First-principles data

Calculations on a neutral missing Pd atom (V_Pd) in TaRuPtPd (Pmmm, orthorhombic) (32-site supercell) with DFT-PBEsol yield a density of states within about 0.4 eV of the Fermi level of 0.611 states/eV per atom.